Computed values

clean (2×2)-reconstructed InAs(111)B surface, reaction Zn(CH3)2(g) → ZnCH3* + CH3* (dissociative adsorption) at two atoms of one trimer (bare As and bare As), 1.92 nm² cell by RPBE//r2SCAN+rVV10 (remark: not checked against measurements) -> binding energy before reaction (negative if bound) 0.41 eV
the reaction SiF3CH3* → CH3* + SiF3* on Co/Si-terminated CoSi2(110) by r2SCAN+rVV10//rev-vdW-DF2 (remark: the same calculation in rev-vdW-DF2 missed its lab check; DFT didn't follow the whole path) -> activation barrier relative to the adsorbed reactant 0.88 eV, transition-state energy referenced to the vapour-phase reactant 0.50 eV
h-boron nitride, N on the B site complexed with N on the B site, at the measured lattice, charge -1, spin 1/2, about C1 symmetry, nucleus: N with 1 N at 1.40 Å and 1 B at 1.41 Å, 2.21 Å from the atom with the most spin by r2SCAN on HSE06 geometries (remark: a lower, rearranged state exists; in a test radical the isotropic part was over 25% off the all-electron value) -> ¹⁴N Fermi contact hyperfine constant 52.6 MHz, axial part b of the ¹⁴N hyperfine interaction (A∥ = a_iso + 2b) 12.7 MHz
Hf segregant at the Ti-terminated Rh(111)/TiN(111) coincidence interface, one solute atom per 1.00 nm², matched at 16:13 surface cells, rotated by 13.9°, TiN strained by -0.4% and -0.4% by RPBE (remark: the same calculation in r2SCAN missed its lab check; an idealized interface, with no sites tried inside the TiN; the conductor would break within itself first) -> Rice-Wang change in work of separation per solute atom, solute on the TiN fracture surface (negative if embrittling) 3.58 eV
clean m-HfO2(-111), surface Hf atom (bonded to 6 O and H; 1.4 Å below the adsorbate-free surface's top heavy atom; one of 3 alike) beside intact adsorbed Si2H6, coverage 0.76 per nm² by r2SCAN ΔSCF on r2SCAN+rVV10 geometries (remark: its lab check passed, but had no case like this; at best metastable, as a reacted form is lower; less sure for a transition metal in a compound) -> XPS chemical shift of Hf 4f7/2 from the substrate component 0.00 eV, initial-state contribution to the substrate-referenced hafnium 4f7/2 binding-energy shift 0.03 eV, relaxation contribution to the Hf 4f7/2 chemical shift with respect to the substrate peak -0.03 eV
(01-12) surface of α-AlF3 at its hexacoordinate site, reaction Al(DME)* + 3 F* → Al vacancy + AlF3(DME)(g) (DME = 1,2-dimethoxyethane) at a top Al atom (originally bonded to 6 F), 1.92 nm² cell by r2SCAN+rVV10 (remark: not checked against measurements) -> desorption energy of the etching product 6.75 eV
polar Pca2₁ phase of ZrO2 with 6.25 cat.% Ca and 6.25 cat.% Mo, stress-free, one quasi-random Zr28Ca2Mo2O64 cell, uniform polarization reversal through the tetragonal structure by r2SCAN meta-GGA (remark: not checked against measurements) -> energy difference between the reversed and initial states at fixed dopant positions -8.1 meV per formula unit, Ps along c (ΔP/2) 48.7 μC/cm2
hexagonal lanthanum sesquioxide, Cu atom occupying a La lattice site, net spin 1 μB at charge -1 and 0 μB at charge -2 by r2SCAN meta-GGA (remark: it has rearranged away from the named sites; one vibration describes it poorly; such barriers missed their lab check, and real ones can be far lower) -> ΔEb for electron capture, q = -1 (classical, from potential energy curves along the configuration coordinate) 0.10 eV, Marcus barrier for electron capture in charge state -1 0.09 eV
monoclinic ZrO2 [P21/c], Ag on Zr's site, charge +2, spin 1/2, about C1 symmetry, nucleus: Zr with 7 O at 2.03 to 2.28 Å, 2.17 Å from the atom with the most spin by PBEsol on HSE06 geometries (remark: a lower, rearranged state exists) -> ⁹¹Zr nuclear quadrupole coupling constant (NQCC) -22.9 MHz, Voronoi spin population of the atom -0.010 electrons
one O2 molecule on free-standing pristine monolayer InSe by rev-vdW-DF2 on r2SCAN+rVV10 geometries (remark: r2SCAN+rVV10 missed its lab check on the few such cases measured; the molecule can also react with the sheet) -> physical adsorption energy (negative = energetically favorable) -0.079 eV
wurtzite gallium mononitride [P63mc, hexagonal], Sc atom occupying a Ga lattice site complexed with a B atom occupying a Ga lattice site, charge 0, Cs symmetry, local vibrational mode: the 4th highest of 6, in a phonon gap by r2SCAN meta-GGA -> kinetic energy distribution (KED) fraction for the B atom in the defect 0.22, fractional contribution to the kinetic energy of the mode from one nitrogen atom located 1.64 Å from the defect boron 0.18, fractional contribution to the kinetic energy of the mode from one nitrogen atom located 1.65 Å from the defect boron 0.17, fractional contribution to the kinetic energy of the mode from one nitrogen atom located 1.75 Å from the defect boron 0.13, fractional contribution to the kinetic energy of the mode from one nitrogen atom located 1.61 Å from the defect boron 0.11, angle of the mode eigenvector to the crystallographic c axis at the defect's boron atom 87 deg
bare Al(111), surface Al atom (bonded to 6 Al, and to F of the adsorbate; 0.3 Å above the adsorbate-free surface's top heavy atom) beside reacted MoF6 (split into F4Mo (on Al) and 2 × F (on Al)), coverage 0.91 per nm² by RPBE ΔSCF on r2SCAN+rVV10 geometries (remark: its lab check passed, but had no case like this; other products may be lower) -> Al 2p3/2 BE (vs. EF, one-point calibration to experiment) 72.90 eV, XPS chemical shift of Al 2p3/2 from the substrate component 0.26 eV